DFT results

Task: estimate the HSE06+D3 result for hexagonal VSe2 (space group No. 187).
Answer: mean atomic volume 20 Å3/atom

Task: estimate the r²SCAN result for rhombohedral Al12NiCu (space group No. 148).
Answer: mean atomic volume 15 Å3/atom